Computed values

Crystal	Space group	System	Theory	Calculated band gap [eV]	measured
cubic potassium tetrahydridoborate	No. 216	ε_[110] = +1%, uniaxial	GW (G₀W₀@PBE)	9.47	-
ordered Mg0.5Zn0.5O	No. 156	under biaxial strain of +3% in the (0001) plane, other dimensions fixed	GW (G₀W₀@PBE)	3.15	Mg0.5Zn0.5O (alloy): band gap = 4.5 eV (film)
rock-salt gallium mononitride	-	-	r2SCAN	1.11	GaN (phase not stated): band gap = 3.5 eV (300 K, direct, approximate)
Ti3Ta3C4N2	P4mm	+3.6% shear strain between [110] and [001]	optB88-vdW	0.00	-